DFT results

1. tetragonal BaNbRhAs2 (1 0 0) surface in I-4m2, thickness t = 6.1 Å: HSE06 hybrid DFT (remark: doubtful: it includes the strain energy of another functional's geometry) surface energy σ 1.3 J/m²
2. tetragonal AuGeP2 (1 1 0) surface in I-42d, thickness t = 3.9 Å: HSE06 hybrid DFT (remark: doubtful: it includes the strain energy of another functional's geometry) surface energy σ 0.6 J/m²
3. orthorhombic RhPd5 (0 1 0) surface in Cmmm, thickness t = 17.4 Å: WC (remark: doubtful: it includes the strain energy of another functional's geometry) surface energy σ 1.8 J/m²
4. tetragonal V8Au (1 0 0) surface in I4/mmm, thickness t = 17.7 Å: r2SCAN meta-GGA (remark: doubtful: a missing or small moment may come from starting with too little spin, or none) surface energy σ 3.0 J/m²
5. rhombohedral MgY2GeO6 (11-20) surface in R-3, thickness t = 5.4 Å: HSE06 hybrid DFT surface energy σ 1.1 J/m²
6. RbLaSe2 in R-3m, (11-20) surface, 8.8 Å film: optB88-vdW (remark: doubtful: it includes the strain energy of another functional's geometry) surface energy σ 0.7 J/m²
7. orthorhombic Al2NP (1 1 0) surface in Pmc2_1, thickness t = 15.1 Å: r2SCAN meta-GGA surface energy σ 0.9 J/m²
8. cubic MgAgSn (1 1 0) surface in F-43m, thickness t = 18.2 Å: DFT-LDA (remark: doubtful: it includes the strain energy of another functional's geometry) surface energy σ 0.9 J/m²
9. tetragonal Au2Ag (0 0 1) surface in I4/mmm, thickness t = 12.3 Å: BEEF-vdW surface energy σ 0.8 J/m²
10. monoclinic SrPt2InSb (0 1 0) surface in P2_1/m, thickness t = 6.8 Å: r2SCAN+SOC surface energy σ 0.9 J/m²
11. monoclinic Sr2Ga2Ge (0 1 0) surface in C2/m, thickness t = 6.3 Å: r2SCAN meta-GGA surface energy σ 0.8 J/m²
12. monoclinic Bi3TeSe3 (0 1 0) surface in P2_1/m, thickness t = 8.1 Å: MACE-MPA-0 (machine-learned potential) surface energy σ 0.2 J/m²
13. monoclinic TaW5 (1 0 0) surface in C2/m, thickness t = 9.5 Å: BEEF-vdW (remark: doubtful: it includes the strain energy of another functional's geometry) surface energy σ 4.2 J/m²
14. PdAl4Si in R-3m, (11-20) surface, 8.5 Å film: DFT (PBEsol) surface energy σ 1.1 J/m²
15. tetragonal RuRh2Pd (1 1 0) surface in P4/mmm, thickness t = 7.6 Å: optB88-vdW (remark: doubtful: it includes the strain energy of another functional's geometry) surface energy σ 2.5 J/m²
16. Cs3F2Cl in P-3m1, (10-10) surface, 11.4 Å film: SevenNet-l3i5 (machine-learned potential) surface energy σ 0.3 J/m²
17. SrLa2P in R3m, (11-20) surface, 6.1 Å film: r2SCAN meta-GGA surface energy σ 0.7 J/m²
18. monoclinic CoNiSi2 (0 0 1) surface in P2_1, thickness t = 13.3 Å: DFT (PBEsol) surface energy σ 1.5 J/m²
19. Y8Ti in I4/mmm, (101) surface, 8.8 Å film: optPBE-vdW (remark: doubtful: it includes the strain energy of another functional's geometry) surface energy σ 1.1 J/m²
20. tetragonal MgVRu2 (1 1 0) surface in P4/mmm, thickness t = 8.4 Å: TM (remark: doubtful: it includes the strain energy of another functional's geometry) surface energy σ 2.7 J/m²
21. rhombohedral V4Cr (10-11) surface in R-3m, thickness t = 3.4 Å: SevenNet-0 (machine-learned potential) surface energy σ 3.5 J/m²
22. orthorhombic V4WRu (1 0 0) surface in Cmmm, thickness t = 8.4 Å: DFT (PBEsol) surface energy σ 3.1 J/m²
23. hexagonal Pd3Cu (0001) surface in P6_3/mmc, thickness t = 11.1 Å: BEEF-vdW surface energy σ 1.3 J/m²
24. marcasite-type nickel diselenide (0 0 1) surface, thickness t = 7.3 Å: r2SCAN meta-GGA surface energy σ 0.5 J/m²
25. rhombohedral potassium hexafluoroplatinate(V) in R-3m, (11-20) slab, thickness t = 3.8 Å: r2SCAN+D3(BJ)+SOC surface energy σ 0.2 J/m²
26. monoclinic MgSbSe2Br (1 0 0) surface in C2/m, thickness t = 13.0 Å: DFT (PBEsol) surface energy σ 0.3 J/m²
27. In2Al in C2/c, (001) surface, 8.9 Å film: DFT (PBEsol) surface energy σ 0.6 J/m²
28. tetragonal Sc3RuPt2 (1 1 0) surface in P4/mmm, thickness t = 9.3 Å: PET-OMAD-S (machine-learned potential) surface energy σ 1.6 J/m²
29. cubic CaYPt2 (1 1 0) surface in Fm-3m, thickness t = 9.7 Å: DFT (PBEsol) surface energy σ 1.0 J/m²
30. IrCoAl2 in P4/mmm, (110) surface, 10.3 Å film: SevenNet-0 (machine-learned potential) surface energy σ 2.0 J/m²
31. monoclinic Pd4Au3Sn2 (0 1 0) surface in C2/m, thickness t = 8.3 Å: PET-OMat-S (machine-learned potential) surface energy σ 0.9 J/m²
32. hexagonal Y2CuAs2 (11-20) surface in P6_3/mmc, thickness t = 6.1 Å: DFT-LDA (remark: doubtful: it includes the strain energy of another functional's geometry) surface energy σ 1.6 J/m²